According to HSE06@PBE, BiNb<sub>2</sub>TaO<sub>10</sub> in Cm (at 8 gigapascals) has a calculated band gap of 2.91 eV.
At the HSE06+D3(BJ) level, GeS in Imma shows a calculated band gap of 0.78 eV. Experimentally, GeS (orthorhombic) has a band gap of 1.6 eV (indirect).
At the HSE06 hybrid DFT level, Al<sub>4</sub>GaSc<sub>3</sub>N<sub>8</sub> in Cm (biaxial ε<sub>∥</sub> = -2%, (010) plane) shows a calculated band gap of 4.49 eV.
At the HSE06+D3 level, C<sub>4</sub>H<sub>6</sub>N<sub>2</sub>Te<sub>2</sub>Si in Pmmn (at 1 gigapascals) shows a calculated band gap of 3.39 eV.
According to r2SCAN meta-GGA, Sc<sub>3</sub>As<sub>2</sub>S in P6<sub>3</sub>/mmc has a calculated band gap of 0.00 eV.
At the TASK level, K3SeO4F in P-43m shows a calculated band gap of 6.74 eV.
According to r2SCAN meta-GGA, Tl<sub>2</sub>ScYSe<sub>4</sub> in P1 has a calculated band gap of 1.17 eV.
According to MS-PBEl, HgCu<sub>2</sub>GeTe<sub>4</sub> in Fmm2 has a calculated band gap of 0.00 eV.
According to rev-vdW-DF2, NbInS<sub>3</sub> in P2<sub>1</sub>/m has a calculated band gap of 0.00 eV.
According to r2SCAN meta-GGA, cubic perovskite UKO<sub>3</sub> has a calculated band gap of 1.29 eV.
According to rev-vdW-DF2, MoNb<sub>2</sub>S<sub>4</sub>Se<sub>2</sub> in P-6m2 has a calculated band gap of 0.00 eV.
At the r2SCAN meta-GGA level, Zn<sub>3</sub>GeO<sub>4</sub> in P1 shows a calculated band gap of 2.35 eV.